At the AM05 level, CaGeAs$_{2}$O$_{8}$ (C2/m) (remark: doubtful: it includes the strain energy of another functional's geometry) shows an energy of formation of -1.60 eV/atom. At the SevenNet-l3i5 (machine-learned potential) level, VPtGe (P2$_{1}$/m) (remark: doubtful: it relaxed to a cell whose proportions differ from the given one's by over 8%) shows an energy of formation of -0.50 eV/atom. According to r²SCAN, MgHg$_{5}$Te$_{6}$ (P3m1) has an energy of formation of -0.33 eV/atom. At the OFR2 level, hexagonal Ni$_{2}$In shows an energy of formation of -0.04 eV/atom. According to MACE-MPA-0 (machine-learned potential), NaAuO$_{2}$ (Cmcm) has an energy of formation of -0.88 eV/atom. At the r²SCAN+SOC level, Y$_{5}$Ti$_{3}$N$_{8}$ (R$\bar{3}$m) (C2/m ordered phase, 50% dissimilar pairs) (remark: doubtful: it includes the strain energy of another functional's geometry) shows an energy of formation of -1.82 eV/atom. According to HSE06, W$_{2}$Mo$_{2}$Ni (P1) (remark: doubtful: it includes the strain energy of another functional's geometry) has an energy of formation of 0.27 eV/atom. According to SOGGA, Mg$_{3}$CdIr$_{4}$Rh$_{4}$Al$_{4}$ (P$\bar{4}$3m) has an energy of formation of -0.60 eV/atom. At the r²SCAN+rVV10 level, MgSn$_{3}$O$_{4}$ (P4mm) shows an energy of formation of -1.71 eV/atom. According to PBEsol, In$_{4}$Al$_{3}$P$_{6}$Sb (R3m) has an energy of formation of -0.27 eV/atom. At the SOGGA11 level, VN2S6 (R3) (remark: doubtful: it includes the strain energy of another functional's geometry) shows an energy of formation of 0.53 eV/atom. According to PET-OMat-S (machine-learned potential), Co$_{3}$Ni$_{5}$B$_{8}$ (Cm) has an energy of formation of -0.29 eV/atom. At the PET-OMat-S (machine-learned potential) level, BeNa2GeS4 (I-4) shows an energy of formation of -0.90 eV/atom. According to PET-OMat-S (machine-learned potential), AgIn$_{2}$AsSe$_{2}$ (I$\bar{4}$m2) has an energy of formation of -0.36 eV/atom. At the PBEsol level, Zn2SbV3O8 (R-3m) (remark: not the ground state) shows an energy of formation of -1.79 eV/atom. According to vdW-DF-cx, MgAg$_{2}$F$_{8}$ (I422) has an energy of formation of -1.75 eV/atom. According to MS1, Y$_{5}$Sn$_{3}$N$_{8}$ (R$\bar{3}$m) (remark: doubtful: it includes the strain energy of another functional's geometry) has an energy of formation of -0.79 eV/atom. At the PBEsol level, Na$_{4}$ZnP$_{2}$ (R$\bar{3}$m) shows an energy of formation of -0.36 eV/atom. At the AM05 level, ordered Ta$_{0.5}$Nb$_{0.5}$Te$_{4}$ (P422) shows an energy of formation of -0.31 eV/atom. At the r²SCAN level, Sr$_{4}$SnGeO$_{8}$ (Cmmm) shows an energy of formation of -2.69 eV/atom. According to LDA, Sc$_{4}$SnSe$_{3}$ (Cmmm) (remark: doubtful: it includes the strain energy of another functional's geometry) has an energy of formation of -1.47 eV/atom. According to SG4, La$_{2}$AgGa (Fm$\bar{3}$m) has an energy of formation of -0.39 eV/atom. At the optB88-vdW level, PtCo$_{3}$Al$_{4}$ (P4/mmm) shows an energy of formation of -0.69 eV/atom. According to OFR2, ScTe$_{4}$ (P4/mcc) has an energy of formation of -0.62 eV/atom. At the PBEsol level, PtAgRu$_{6}$ (P4/mmm) shows an energy of formation of 0.33 eV/atom. According to rSCAN, BaSrSc$_{2}$F$_{10}$ (C2) (remark: doubtful: it includes the strain energy of another functional's geometry) has an energy of formation of -4.24 eV/atom. At the HSE06 level, Co$_{2}$CuAl (P4/mmm) (remark: doubtful: it relaxed to a cell whose proportions differ from the given one's by over 8%) shows an energy of formation of -0.29 eV/atom. According to HSE06, Pd2Pt13 (P-1) (remark: doubtful: it includes the strain energy of another functional's geometry) has an energy of formation of -0.01 eV/atom. According to LDA, Co$_{2}$PtTiSi$_{2}$ (P$\bar{4}$m2) has an energy of formation of -0.32 eV/atom. At the r²SCAN level, SrP$_{2}$PtO$_{6}$ (R$\bar{3}$m) shows an energy of formation of -1.87 eV/atom. At the r²SCAN level, Zn6S5Te (R3) shows an energy of formation of -0.88 eV/atom. At the PET-MAD-S 1.6 (machine-learned potential) level, KSbSeTe (R3m) shows an energy of formation of -0.70 eV/atom.